Calculated properties

| Compound | Case | Method | Remark | σnn(ε = 14.25%) [GPa] | σnn(ε = 15%) [GPa] |
|---|---|---|---|---|---|
| Σ = 5 (310) symmetric tilt boundary about [001] in fcc copper decorated with substitutional selenium | one Se atom per 0.20 nm² of boundary, pulled along its normal at 0 K with the lateral lattice held, 40-site bicrystal 3.6 Å across at its narrowest with boundaries 12 Å apart, strain counted from the clean bicrystal's length, tension positive | PBEsol | not fully relaxed | 8.7 | 8.5 |